DFT results

1. hexagonal YAl3C3 (space group P6_3/mmc, #194), Sn_Al (3-fold site), 1 in 18: DFT-r2SCAN substitutional energy 3.02 eV
2. tetragonal VPt8 (space group I4/mmm, #139), Li_Pt (next to 10 Pt and 2 V), 1 in 24: SevenNet-0 (machine-learned potential) substitutional energy -1.24 eV